First-principles data

| compound | space group | case | theory | remark | result | expt. |
|---|---|---|---|---|---|---|
| Al2InSe2S2 | Cm | - | r2SCAN | doubtful: the cell and its end members may not have kept one structure | energy of mixing from In3Se2S2 and Al3Se2S2 in the C2/m structure 38.78 meV/atom | - |
| LaCoIrGe2 | I-4m2 | - | BLYP | - | density of states within about 0.2 eV of the Fermi level 0.722 states/eV per atom | - |
| MnNiGa | P63/mmc | - | PBEsol | - | density of states within about 0.2 eV of the Fermi level 0.587 states/eV per atom; spin polarisation near the Fermi level -30.28 %; largest spin moment on one atom 2.934 μB | - |
| Ca4AsSbO | I4mm | - | PBEsol | - | volume 24 Å³ per atom | - |
| TiCuAl6 | Cmmm | - | rSCAN | - | density of states within about 0.2 eV of the Fermi level 0.653 states/eV per atom | - |
| lithium iodate | P63 | 10 GPa | r2SCAN | - | mean lattice thermal conductivity at 300 K 5.793 W/(m K); lattice thermal conductivity across the c axis at 300 K 5.377 W/(m K); lattice thermal conductivity along the c axis at 300 K 6.625 W/(m K); mean lattice thermal conductivity at 300 K with a single isotope of each element 5.803 W/(m K) | LiIO3 (α, P63) at ambient pressure: thermal conductivity 0.65 W/(m K) (single crystal, along c), thermal conductivity 1.27 W/(m K) (single crystal, in the basal plane) |
| BaCaMg | I4mm | +2% (110) biaxial strain | PBEsol | - | lowest optical phonon at the zone centre (negative if imaginary) 84.16 cm⁻¹ | - |
| Ti3RhAl3Sn2 | P-62m | lattice fixed to that of Sc3RhAl3Sn2 | LDA | - | net moment 0.0 μB per atom | - |